compound; theory; distance to the nearest Mo atom (at the easiest hop's saddle) [Å]; height above the clean surface's outermost atom (at the easiest hop's saddle) [Å]; Bader charge (at the easiest hop's saddle) [e]; magnitude of its Hirshfeld spin moment (at the easiest hop's saddle) [μB]
isolated O adatom on clean β-Mo₂N(001); rev-vdW-DF2; 1.77; 1.37; -0.91; 0.00